[DFT (r2SCAN)] Sn4GeS4Se6 (P3m1) (remark: doubtful: the gap is so narrow that the bands may be inverted): hole effective mass (harmonic mean over directions) = 0.549 m_0